We ran r²SCAN on a (110) slab of Ca5Rh2 (C2/c) (Ca-terminated, with Rh beneath) and found that its surface energy γ is 0.79 J m⁻².
When O on Cl's site in Ca3AsCl3 (Pm-3m) is calculated with r²SCAN+rVV10 with HSE06 band edges (remark: further charges may be stable), the (0/-) defect level above the top of the valence band is 0.56 eV and the (0/-) defect level below the bottom of the conduction band is 2.17 eV.
We ran PBE0 on the La_{Hf}-Al_{Hf} complex in HfO4Zr (Pc) (ordered alloy) (remark: the host may rearrange around Al_Hf–La_Hf(0)) and found that its (0/2-) defect level above the top of the valence band is 1.98 eV.
When a v_{O} center in cubic In2O3 is calculated with HSE06 (remark: further charges may be stable), the (2+/+) defect level above the top of the valence band is 2.45 eV and the (2+/+) defect level below the bottom of the conduction band is 0.14 eV.
We ran HSE06 on a substitutionally disordered alloy of AgAl0.65In0.35Te2 (I-42d) and found that its calculated Eg (with SOC) is 1.47 eV and its calculated band-gap bowing is 0.39 eV.
We ran r²SCAN on a (100) slab of Gd4GeO8 (Pnma) (terminated by 2 O, with Gd and Ge beneath, from the bulk band edges) and found that its electron affinity (EA) is 1.88 eV.
When a (110) slab of CaLiMgN3Si (C2/m) (N-terminated, with LiCa beneath, from the bulk band edges) is calculated with r²SCAN, the electron affinity (EA) is 0.28 eV.
We ran r²SCAN on a (100) slab of BiS4Sc6 (Cmcm) (BiS4Sc6-terminated, with BiS4Sc6 beneath) and found that its surface relaxation Δz of the outer S atoms (relative to the slab center, outward positive) is -0.01 angstrom and its surface relaxation Δz of the outer Bi atoms (relative to the slab center, outward positive) is 0.32 angstrom.
We ran r²SCAN+U on a neutral v_{O} center in Ba5Cr5O14 (C2/m) (O-rich chemical potentials, position 4i, (x, y, z) = (0.33, 0, 0.01)) and found that its defect formation energy is 3.34 eV.
When a (001) slab of O6Sr2TaTm (P21/c) (terminated by 2 O, with TmTa beneath, from the bulk band edges) is calculated with HSE06 (remark: 4f levels left out), the E_vac − E_VBM is 6.71 eV.
We ran DD-RSH-CAM on a v_{O} center in Ga2O4Sr (P21/c) (on the 4e position, fractional coordinates 0.23, 0.75, 0.29) (remark: further charges may be stable) and found that its (2+/0) defect level above the top of the valence band is 4.35 eV and its (2+/0) defect level below the bottom of the conduction band is 2.59 eV.
When the Y_{Hf}-Al_{Si} complex in HfO4Si (I41/amd) is calculated with HSE06 (remark: the host may rearrange around Al_Si–Y_Hf(+1)), the binding energy of the complex for p-type limit, EF = Ev (energy released on pairing) is 0.56 eV.
We ran r²SCAN+rVV10 on a (10-4) slab of Ba2GeSe2Te2 (P21/m) (terminated by Ba0.5Te0.5 (out of Ba2GeSe2Te2), with half a plane of Ba2GeSe2Te2, Ba1.5GeTe1.5Se2 (out of Ba2GeSe2Te2) and Ba2GeSe2Te2 beneath) and found that its surface relaxation Δz of the outer Te atoms (relative to the slab center, outward positive) is 0.06 angstrom and its surface relaxation Δz of the outer Ba atoms (relative to the slab center, outward positive) is -0.32 angstrom.
We ran r²SCAN on a (100) slab of Fe4NbRu (F-43m) (terminated by half a plane of Ru, with 2 Fe beneath) and found that its sphere-integrated magnetic moment of the topmost ruthenium atoms is 1.14 μB, its sphere-integrated magnetic moment of the topmost iron atoms is 3.05 μB and its sphere-integrated magnetic moment of the topmost niobium atoms is 0.72 μB.
When Br on Te's site in zinc-blende CdTe (F-43m) is calculated with HSE06 (remark: shallow levels aren't counted), the only stable defect charge is 1 e.
We ran HSE06 on the Cu_{i}-Mg_{Si} complex in low quartz (O2Si) (remark: Mg_Si–Cu_i(0) can rearrange into a lower defect; Mg_Si–Cu_i can rearrange into a lower defect) and found that its binding energy of the complex for (Mg_{Si}–Cu_{i}) (q = 0) from Mg_{Si} (q = -1) + Cu_{i} (q = +1) (energy released on pairing) is 3.90 eV.
We ran r²SCAN on a (0001) slab of FeGeMn (P-3m1) (terminated by half a plane of Mn, with Ge beneath) and found that its surface relaxation Δz of the outer Mn atoms (relative to the slab center, outward positive) is -0.20 angstrom.
We ran r²SCAN on a (010) slab of O2Pd (Pnnm) (terminated by half a plane of O, with Pd, 2 O and Pd beneath) and found that its direction-averaged surface stress (tensile positive) is 1.2 N/m.
When a dilute Sr solute on Zr's site in AlB2-type ZrB2 (P6/mmm) is calculated with r²SCAN (remark: with a chemical potential of -3.19 eV for the replaced atom), the impurity solution energy relative to its pure element is 1.71 eV.
We ran r²SCAN with HSE06 band edges on a Ge_{Mg} center in CaGe2MgO6 (C2/c) (in the growth regime where the defect forms most readily) (remark: further charges may be stable) and found that its E_form at the VBM (q = +2) is -5.42 eV, its E_form at the VBM (q = +1) is -1.46 eV and its E_form at the VBM (q = 0) is 2.10 eV.
When a La_{Ba} center in BaCu6Ge2S8 (Pbcm) is calculated with r²SCAN with HSE06 band edges (remark: further charges may be stable), the (+/-) defect level above the top of the valence band is 1.65 eV and the (+/-) defect level below the bottom of the conduction band is 0.44 eV.
When a (0001) slab of Ba2O32Ta15 (R-3) (terminated by half a plane of Ta, with Ba beneath) is calculated with r²SCAN, the direction-averaged surface stress (tensile positive) is -0.5 N/m.
When a Cd_{S} center in CdMg4S5 (I-4m2) (4f site at (0, 0.5, 0.05)) is calculated with r²SCAN with HSE06 band edges, the ZPL (h⁺ capture at q = +1) is 2.20 eV, the Franck–Condon relaxation energy on hole trapping by the +1 charge state is 0.74 eV, the vertical emission energy for radiative hole capture by the +1 state is 1.46 eV and the emission FWHM at room temperature for hole capture in charge state +1 is 0.48 eV.
When a neutral v_{Zr} center in 1T-S2Zr (P-3m1) (zirconium-rich environment) is calculated with r²SCAN+rVV10, the change in net magnetisation is 0.0 μB.